At the detailed balance with unit sticking on rev-vdW-DF2 level, CH3C(CH2)CH3 adsorbed on Ru(10-11) (remark: this method missed its lab check on binding energies) shows a log₁₀ of the desorption rate coefficient in s⁻¹ at 200 °C of 0.4, a log₁₀ of the desorption rate coefficient in s⁻¹ at 300 °C of 3.4 and a log₁₀ of the desorption rate coefficient in s⁻¹ at 400 °C of 5.4. At the detailed balance with unit sticking on r²SCAN+rVV10//rev-vdW-DF2 level, SiH3N(CH3)2 on tetragonal WSi2(112) with Si termination (remark: the same calculation in rev-vdW-DF2 missed its lab check on binding energies) shows a log₁₀ of the desorption rate coefficient in s⁻¹ at 200 °C of 3.8, a log₁₀ of the desorption rate coefficient in s⁻¹ at 300 °C of 6.2 and a log₁₀ of the desorption rate coefficient in s⁻¹ at 400 °C of 7.9.